r2SCAN+rVV10 gives Ru(EtCp)2 adsorbed on hydroxylated β-Ga2O3(010), with 5.8 terminal OH and 5.8 bridging OH per nm² (coverage 0.73 × 10¹⁴ cm⁻², molecular state) a minimum nonbonded Ru(ads)···H(surf) distance of 2.88 angstrom and a largest-magnitude change in Ru-C bond length on adsorption (signed) of 0.012 angstrom.